Computed values

According to HISS, an As vacancy with added N near the interface of Al2O3 on cation-terminated In0.5Ga0.5As(001) (2.0 Å into the In0.5Ga0.5As from interface 1, the upper cation-terminated (001) face of In0.5Ga0.5As against Al2O3) (remark: one site in one model; includes a wider rearrangement of the stack; not checked against measurements) has an energy required to remove the N atom to a free neutral atom at fixed defect charge 0 of 5.32 eV, an energy released on binding a free N atom when EF lies at the top of the In0.5Ga0.5As valence band of 4.41 eV, a BE w.r.t. free N atom (positive = bound, midgap EF in In0.5Ga0.5As) of 4.82 eV and a binding energy with respect to free atomic nitrogen for a Fermi level at the In0.5Ga0.5As conduction-band edge (positive means favourable) of 5.23 eV.
At the r2SCAN level, V_O with added N near the a-Hf0.5Zr0.5O2/a-SiO2 interface (distance from interface 1 into the amorphous Hf0.5Zr0.5O2: 1.2 Å) (remark: one site in one model; not checked against measurements) shows an energy required to remove the N atom to a free neutral atom at fixed defect charge 0 of 6.07 eV and a N binding energy with EF at the conduction band edge of a-Hf0.5Zr0.5O2 (free-atom reference, positive = bound) of 9.03 eV.
At the r2SCAN level, V_O with added N near the a-HfO2/a-Al2O3 interface (distance from interface 1 into the amorphous Al2O3: 0.1 Å) (remark: one site in one model; not checked against measurements) shows an energy required to remove the N atom to a free neutral atom at fixed defect charge 0 of 6.72 eV.